Calculations on an O atom (neighbours Ga at 1.86 Å (which has 4 O), In at 2.14 Å (4 O), In at 2.14 Å (5 O); 2.61 Å from the defect) at an O vacancy (charge +1; the missing O was bonded to 2 In, 1 Ga and 1 Zn; nearest metals Ga at 1.9 Å, Zn at 2.0 Å, In at 2.2 Å, In at 2.3 Å and Ga at 3.7 Å) in melt-quenched amorphous InGaZnO₄ (quench rate 270 K/ps) with LAK on r2SCAN geometries (remark: a learned potential made the glass; it may ionize in a larger cell; this form is never the stable one in HSE06) yield a net s spin on the atom (in its PAW sphere) of 0.013 electrons and a net p spin on the atom (in its PAW sphere) of 0.025 electrons.